[LAK on r2SCAN geometries] non-crystalline Ga-Zn oxide of metal composition Ga:Zn = 1:5, Zn atom (bonded to 4 O; 2.59 Å from the defect) at interstitial H (charge +1; as a hydroxyl; nearest metals Zn at 2.4 Å, Ga at 2.5 Å, Zn at 2.6 Å, Zn at 2.6 Å and Zn at 2.8 Å) (remark: such values missed their lab check; a learned potential made the glass; includes a lasting rearrangement of the glass): quadrupole coupling C_Q of ⁶⁷Zn = -18.9 MHz